Ge2Sb2Te5 (GST) in Cm, #8, uniaxially strained by -1.5% along [001]
functional: r²SCAN
distance from tellurium to the furthest atom in its first coordination sphere: 3.381 angstrom
avg. transverse strain ε_T: 0.320 %

BiSbSeTe2 in C2/m, #12, biaxial ε_∥ = +1.5%, (100) plane
functional: PBE+D3(BJ)
distance from tellurium to the furthest atom in its first coordination sphere: 3.082 angstrom
perpendicular strain ε_⊥ along the (100) normal: -1.650 %

ordered W0.5Mo0.5Te2 in Cm, #8, at a pressure of 1 GPa
functional: PBE+D3(BJ)
distance from tellurium to the furthest atom in its first coordination sphere: 2.720 angstrom
volume strain ε_V: -2.034 %

Hg2Te3Zn in Imm2, #44, uniaxially strained by +1% along [010]
functional: GGA-PBE
distance from tellurium to the furthest atom in its first coordination sphere: 2.887 angstrom
avg. transverse strain ε_T: -0.307 %

BeGeCTe in I212121, +1.5% biaxial strain in the (010) plane
functional: GGA-PBEsol
distance from tellurium to the furthest atom in its first coordination sphere: 2.617 angstrom
perpendicular strain ε_⊥ along the (010) normal: -1.774 %

Cd4SSeTe2 in Pm, -0.5% uniaxial strain along [010]
functional: GGA-PBE
distance from tellurium to the furthest atom in its first coordination sphere: 2.858 angstrom
avg. transverse strain ε_T: 0.164 %

Te4Se5 in P1
functional: GGA-PBEsol
distance from tellurium to the furthest atom in its first coordination sphere: 3.268 angstrom

ordered Zn0.5Hg0.5Se0.5Te0.5 in Pmm2, #25, biaxial ε_∥ = +3%, (001) plane
functional: GGA-PBE
distance from tellurium to the furthest atom in its first coordination sphere: 2.849 angstrom
perpendicular strain ε_⊥ along the (001) normal: -3.808 %

ordered Cd0.25Hg0.75Se0.5Te0.5 in Pm, #6, biaxial ε_∥ = -1.2%, (001) plane
functional: GGA-PBEsol
distance from tellurium to the furthest atom in its first coordination sphere: 2.827 angstrom
perpendicular strain ε_⊥ along the (001) normal: 1.047 %

ScCuOTe in Pmm2, +2% biaxial strain in the (001) plane
functional: GGA-PBEsol
distance from tellurium to the furthest atom in its first coordination sphere: 2.552 angstrom
perpendicular strain ε_⊥ along the (001) normal: -1.869 %

Au2I2PTe3 in Pm, #6, biaxial ε_∥ = -2%, (001) plane
functional: GGA-PBE
distance from tellurium to the furthest atom in its first coordination sphere: 2.846 angstrom
perpendicular strain ε_⊥ along the (001) normal: 2.753 %

W4Se5Te3 in Cm, +1.5% uniaxial strain along [001]
functional: PBE+D3(BJ)
distance from tellurium to the furthest atom in its first coordination sphere: 2.735 angstrom
avg. transverse strain ε_T: -0.249 %

ordered W0.25Mo0.75Te2 in Imm2, #44, biaxial ε_∥ = -1.5%, (010) plane
functional: rev-vdW-DF2
distance from tellurium to the furthest atom in its first coordination sphere: 2.728 angstrom
perpendicular strain ε_⊥ along the (010) normal: 0.769 %

GeS3Sc2Te in Imm2, #44
functional: LDA
distance from tellurium to the furthest atom in its first coordination sphere: 2.918 angstrom

Cd5HgTe6 in C2/m, #12, at a pressure of 3 GPa
functional: GGA-PBE
distance from tellurium to the furthest atom in its first coordination sphere: 3.060 angstrom
volume strain ε_V: -8.508 %

ordered In0.75Ga0.25Te0.5Se0.5 in F222, #22, biaxial ε_∥ = +0.5%, (100) plane
functional: GGA-PBE
distance from tellurium to the furthest atom in its first coordination sphere: 2.840 angstrom
perpendicular strain ε_⊥ along the (100) normal: -0.211 %

ordered Zr1.5Ti0.5O3Te in Pm, #6, biaxial ε_∥ = +1.6%, (010) plane
functional: r²SCAN
distance from tellurium to the furthest atom in its first coordination sphere: 2.910 angstrom

ordered HfSSe0.5Te0.5 in Pm, #6, uniaxially strained by -1.5% along [010]
functional: PBE+D3(BJ)
distance from tellurium to the furthest atom in its first coordination sphere: 2.939 angstrom
avg. transverse strain ε_T: 0.464 %

MgMnTe2 in Cm, #8, uniaxially strained by +1.5% along [001]
functional: GGA-PBEsol
distance from tellurium to the furthest atom in its first coordination sphere: 2.814 angstrom
avg. transverse strain ε_T: -0.514 %

monoclinic molybdenum ditelluride, biaxial ε_∥ = +1%, (001) plane
functional: PBE+D3(BJ)
distance from tellurium to the furthest atom in its first coordination sphere: 2.817 angstrom
perpendicular strain ε_⊥ along the (001) normal: -0.991 %

SnTe3Tl2 in C2/m, #12, biaxial ε_∥ = -2.4%, (001) plane
functional: rev-vdW-DF2
distance from tellurium to the furthest atom in its first coordination sphere: 2.828 angstrom
perpendicular strain ε_⊥ along the (001) normal: 1.912 %

AuGaSeTe in R3m, #160, biaxial ε_∥ = +0.5%, (0001) plane
functional: GGA-PBEsol
remark: doubtful
distance from tellurium to the furthest atom in its first coordination sphere: 2.891 angstrom

CoFeTe2 in Imm2, #44
functional: GGA-PBEsol
distance from tellurium to the furthest atom in its first coordination sphere: 2.653 angstrom

ordered MoS0.75Te1.25 in Pm, #6, biaxial ε_∥ = -1.5%, (001) plane
functional: PBE+D3(BJ)
distance from tellurium to the furthest atom in its first coordination sphere: 2.773 angstrom
perpendicular strain ε_⊥ along the (001) normal: 2.069 %